Computed values

| crystal | case | method | remark | ΔEB(In 3d) with respect to the pristine-film In average [eV] |
|---|---|---|---|---|
| amorphous indium gallium zinc oxide with an atomic ratio of In:Ga:Zn = 1:2:1 | In atom (neighbours O at 2.13, 2.15, 2.17, 2.24, 2.31, 2.37 and 2.59 Å; nearest metal Ga at 3.00 Å), defect-free, melt-quenched sample 5 | HSE06 ΔSCF on r²SCAN geometries | not checked against measurements; a learned potential made the glass | -0.14 |
| amorphous oxide of In and Ga in the atomic ratio 1:2 | In atom (with a share of the trapped electrons; neighbours O at 2.09, 2.18, 2.19 and 2.33 Å; nearest metal Ga at 2.96 Å; 1.95 Å from the defect) at an O vacancy (charge 0; the missing O was bonded to 3 In and 1 Ga; nearest metals Ga at 1.8 Å, In at 2.0 Å, In at 2.0 Å, In at 2.8 Å and In at 3.6 Å) | r²SCAN ΔSCF | not checked against measurements; a learned potential made the glass | -0.44 |
| amorphous In-Ga-Zn oxide (In:Ga:Zn = 1:1:4) | In atom (neighbours O at 2.07, 2.11, 2.12, 2.16 and 2.19 Å; nearest metal Zn at 3.05 Å), defect-free, quenched sample 5 | HSE06 ΔSCF on r²SCAN geometries | not checked against measurements; a learned potential made the glass | -0.15 |
| amorphous oxide of In and Ga in the atomic ratio 1:1 | In atom (with a share of the trapped electrons; neighbours O at 2.08, 2.10, 2.12 and 2.19 Å; nearest metal In at 3.00 Å; 1.97 Å from the defect) at an O vacancy (charge 0; the missing O was bonded to 3 In and 1 Ga; nearest metals In at 1.6 Å, In at 2.0 Å, Ga at 2.4 Å, In at 2.4 Å and In at 3.7 Å) | r²SCAN ΔSCF | not checked against measurements; a learned potential made the glass | -0.09 |